According to GFN1-xTB (tight binding), AlB₄N₅ (I4̄m2) (remark: doubtful) has an electron effective mass of 2.21 m0.
At the PBEsol level, MgCd2ZnO4 (Pm) shows an electron effective mass of 0.13 m0.
At the vdW-DF2 level, BiAsS₃ (Pmn2₁) shows an electron effective mass of 0.46 m0.
According to r²SCAN, MgZn₃S₂Te₂ (C2) has an electron effective mass of 0.17 m0.
At the N12-SX level, CaAl₂P₂ (R3̄m) shows an electron effective mass of 0.35 m0.
At the BEEF-vdW level, Ge₂SO₃ (Cm) shows an electron effective mass of 0.36 m0.
At the SOGGA level, RbNaPtF6 (P312) (remark: doubtful) shows an electron effective mass of 6.21 m0.
At the PBEsol level, Cd6Te5Se (P31m) shows an electron effective mass of 0.06 m0.
According to LDA, 2H delafossite cuprous aluminate has an electron effective mass of 0.70 m0.
According to r2SCAN+rVV10, HfZrIr₂As₂ (P4̄m2) has an electron effective mass of 0.06 m0.
At the r²SCAN level, RbScPH (P63mc) shows an electron effective mass of 1.61 m0.
At the LDA level, Ca₃SrNb₂O₉ (P3̄m1) shows an electron effective mass of 0.67 m0.
At the r2SCAN+rVV10 level, Cs2Pb2O3 (R-3m) shows an electron effective mass of 0.32 m0.
At the PBEsol level, SnSi₅Ge₄ (Imm2) (remark: doubtful: the gap is so narrow that the bands may be inverted) shows an electron effective mass of 0.26 m0.
According to r2SCAN+rVV10, Na₃IF₂ (P3̄m1) has an electron effective mass of 0.48 m0.
At the r²SCAN level, Rb₂SnZn₂Te₄ (C2/m) (remark: doubtful) shows an electron effective mass of 0.38 m0.
At the HSE06 level, GaAl5N6 (P31m) shows an electron effective mass of 0.30 m0.
At the LDA level, CdPb3SSeTe2 (Cm) shows an electron effective mass of 0.17 m0.
At the TASK level, CsRb₂Au₃ (P4/mmm) (remark: doubtful) shows an electron effective mass of 0.31 m0.
According to PBEsol, MgHgZn₂Se₄ (P3m1) has an electron effective mass of 0.06 m0.
According to r²SCAN, Li3BiS4 (I-42m) has an electron effective mass of 0.77 m0.
According to r2SCAN+D3(BJ), In₃GaSe₃S (Cm) has an electron effective mass of 0.14 m0.
At the r²SCAN level, Al₄N₃P (Pm) shows an electron effective mass of 0.27 m0.
According to LDA, AgCuCdGeS₄ (I4̄) has an electron effective mass of 0.07 m0.
According to PBEsol, KRbLi₂I₄ (Amm2) has an electron effective mass of 0.32 m0.
At the HSE06 level, GdSbO4 (P2/c) shows an electron effective mass of 0.43 m0.
At the r2SCAN+rVV10 level, NiGeO₃ (R3̄) shows an electron effective mass of 1.64 m0.
At the TASK level, CaHfSi₂O₇ (C2) shows an electron effective mass of 2.37 m0.
According to HSE06, Sn2TeSe6 (C2/m) has an electron effective mass of 0.34 m0.
At the LDA level, CaBi2ZrO6 (R3) shows an electron effective mass of 0.96 m0.
According to PBEsol, Pb₂ClF₅ (I4mm) has an electron effective mass of 0.46 m0.
At the SG4 level, InAl₃P₂Sb₂ (C2) shows an electron effective mass of 0.35 m0.